AlCl₃* → AlCl₂* + Cl* on Al-terminated RuAl(100) with 5.6 Cl nm⁻² preadsorbed, 1.07 nm² surface supercell by r2SCAN+rVV10//rev-vdW-DF2 (remark: the same calculation in rev-vdW-DF2 missed its lab check on clean surfaces' barriers; the saddle has no imaginary mode on a rigid slab; the search may have missed a lower arrangement of the layer; the clean surface's value is doubtful) → energy of the transition state less that on the clean surface, both relative to the gas 0.35 eV
dissociation step *RhCl(PF₃)₂ → *RhCl(PF₃) + *PF₃ on B/Rh(111) with 23.5 B atoms per nm² already on the surface, 1.57 nm² surface supercell by optB88-vdW//rev-vdW-DF2 (remark: the same calculation in rev-vdW-DF2 missed its lab check on clean surfaces' barriers; the layer has a lower arrangement that the search missed; the barrier may be far too high, as the path may not begin at the reactant's lowest pose; the surface itself rearranges; the search may have missed a lower arrangement of the layer; the clean surface's value is doubtful) → energy of the transition state less that on the clean surface, both relative to the gas 0.10 eV
reaction Al(CH3)2Cl* → Al(CH3)Cl* + CH3* on Al/Sc-terminated Al3Sc(111) precovered with 2.5 Me-amd per nm², 2.03 nm² cell, Me-amd: N,N'-dimethylacetamidinate by r2SCAN+rVV10//rev-vdW-DF2 (remark: the same calculation in rev-vdW-DF2 missed its lab check on clean surfaces' barriers; the layer rearranges into a higher form than its reference, and a lower one may exist; it binds differently on the clean surface; the clean surface's cell may differ in width) → energy of the transition state less that on the clean surface, both relative to the gas 0.46 eV
the reaction NH3* → NH2* + H* on Ru(0001) precovered with 1.9 Me-amd per nm², 1.59 nm² cell, Me-amd: N,N'-dimethylacetamidinate by RPBE//rev-vdW-DF2 (remark: the clean surface's cell may differ in width) → energy of the transition state less that on the clean surface, both relative to the gas 0.22 eV
reaction AlH3(N(CH3)3)* → AlH3* + N(CH3)3* on Mo(110) precovered with 2.3 acac per nm², 1.75 nm² cell, acac: acetylacetonate by rev-vdW-DF2 (remark: this method missed its lab check on clean surfaces' barriers; the layer has a lower arrangement that the search missed; the clean surface was searched harder than the layer; only an estimate, as no saddle converged; the clean surface's cell may differ in width) → energy of the transition state less that on the clean surface, both relative to the gas 0.58 eV
reaction MoH2Cp2* → MoHCp2* + H* on Si-terminated tetragonal MoSi2(112) precovered with 3.6 N(CH3)2 per nm², 1.65 nm² surface supercell by optB88-vdW//rev-vdW-DF2 (remark: the same calculation in rev-vdW-DF2 missed its lab check on clean surfaces' barriers; it binds differently on the clean surface) → energy of the transition state less that on the clean surface, both relative to the gas 1.15 eV
splitting of surface-bound Co(CH₂CHCH₂)(CO)₃ into adsorbed Co(CH₂CHCH)(CO)₃ and one hydrogen adatom on the silicon-terminated (111) face of CoSi₂ precovered with 8.1 chlorine atoms per square nanometer, 1.49 nm² surface supercell by RPBE//rev-vdW-DF2 (remark: the barrier may be too high, as the path starts above the reactants' lowest state; the layer rearranges into a higher form than its reference, and a lower one may exist; it binds differently on the clean surface) → energy of the transition state less that on the clean surface, both relative to the gas 2.33 eV
reaction Ir(EtCp)(cod)* → Ir(EtCp)* + cod* on Ir(211) precovered with 1.1 (EtCp) per nm², 1.82 nm² cell, cod: 1,5-cyclooctadiene by optB88-vdW//rev-vdW-DF2 (remark: the same calculation in rev-vdW-DF2 missed its lab check on clean surfaces' barriers; the layer rearranges into a higher form than its reference, and a lower one may exist; close to its periodic image, so may depend on the cell's size; the search may have missed a lower arrangement of the layer; the clean surface was searched harder than the layer; only an estimate, as no saddle converged) → energy of the transition state less that on the clean surface, both relative to the gas 0.82 eV